First-principles data

B6 Ta1 Ti1 V1 (R3m) was studied in PBE, where its net spin moment equals 0.00 μB/atom.
Gd1 Lu1 O4 Yb1 (Pmc21) was studied in r2SCAN, where its net spin moment equals 0.00 μB/atom.
Within r2SCAN, V3IrN (R-3c) is found to have a net spin moment of 0.00 μB/atom.
Ba3 S4 Zn1 (I-43m) was studied in r2SCAN, where its net spin moment equals 0.00 μB/atom.